Computed values

sillenite bismuth silicon oxide by r²SCAN → B/G ratio 2.04, longitudinal acoustic velocity 3.40 km s⁻¹, transverse elastic wave velocity vt 1.85 km s⁻¹, average acoustic velocity 2.06 km s⁻¹, Debye temperature θD 245 K, minimum lattice contribution to the thermal conductivity 0.63 W m-1 K-1; vs experimental value: longitudinal speed of sound 3.83 km/s (298 K)